Computed values

α-Al2O3 in R-3c, Zn_Al-Ca_Al associate, charge -1, spin 1/2, about C1 symmetry, nucleus: O with 3 Al at 1.85 to 1.97 Å, with the most spin by DD-PBE0 on HSE06 geometries => isotropic hyperfine interaction with the oxygen-17 nucleus -71.5 MHz, A_dip(¹⁷O) (A∥ = A_iso + 2A_dip) -83.6 MHz, ¹⁷O quadrupole coupling constant -8.05 MHz, Voronoi spin population of the atom 0.506 electrons
ferroelectric orthorhombic HfO2, Ti_Hf-C_O associate, charge -1, spin 1/2, on the O site with 3 Hf at a mean 2.10 Å, about C1 symmetry, nucleus: O with 4 Hf at 2.13 to 2.25 Å, 2.86 Å from the atom with the most spin by DD-PBE0 on HSE06 geometries (remark: this charge is never the stable one; the electron may be partly the host's own) => isotropic hyperfine interaction with the oxygen-17 nucleus -9.39 MHz, A_dip(¹⁷O) (A∥ = A_iso + 2A_dip) -3.15 MHz, ¹⁷O quadrupole coupling constant -1.21 MHz, Voronoi spin population of the atom 0.023 electrons
monoclinic ZrO2 in P21/c, W on Zr's site, charge 0, spin 1, about C1 symmetry, nucleus: O with 2 Zr at 2.05 to 2.13 Å and 1 W at 2.06 Å, 2.06 Å from the atom with the most spin by HSE06 hybrid DFT => isotropic hyperfine interaction with the oxygen-17 nucleus 2.40 MHz, A_dip(¹⁷O) (A∥ = A_iso + 2A_dip) -2.74 MHz, ¹⁷O quadrupole coupling constant -2.89 MHz, EFG asymmetry parameter η 0.22, Voronoi spin population of the atom 0.081 electrons, integrated s spin density inside the atomic PAW sphere -0.001 electrons